First-principles data

At the r²SCAN level, Y at the Np position in NaCl-type neptunium nitride (on 1 of 16 sublattice sites) shows a DOS near E_F (about ±0.4 eV) of 0.875 states/eV per atom, a spin polarization P close to the Fermi level of 60.14 %, a net spin magnetization integrated over the cell of 54.79 μ_B and a largest local spin magnetic moment μ_spin of 3.103 μ_B.
At the HSE06 level, Nb at the U position in tetragonal Cs₂UO₄ (cesium uranate) [No. 139] (on 1 of 5 sublattice sites) shows a net spin magnetization integrated over the cell of 1 μ_B.